formula & space group & theory & result \\
\hline
RhVO4 & Cmcm & DFT-r2SCAN & second-order elastic constant C44 77.7 GPa; second-order elastic constant C55 57.6 GPa; second-order elastic constant C66 45.9 GPa \\
InAu3La & Cmcm & DFT-r2SCAN & second-order elastic constant C44 7.0 GPa; second-order elastic constant C55 26.3 GPa; second-order elastic constant C66 2.9 GPa \\
Cs3GdP2O8 & P21 & DFT-r2SCAN & second-order elastic constant C46 -2.2 GPa \\
CsICl6 & C2/c & r2SCAN+rVV10 & second-order elastic constant C44 7.5 GPa; second-order elastic constant C55 8.3 GPa; second-order elastic constant C66 7.1 GPa; second-order elastic constant C15 -1.7 GPa; second-order elastic constant C25 2.1 GPa; second-order elastic constant C35 1.5 GPa \\